DFT results

Zr2Ni2GeSi (P4mm), on the lattice of Nb2Ni2GeSi
functional: r²SCAN
resistivity times mean free path, ρλ (along c): 17.88 10⁻¹⁶ Ω m²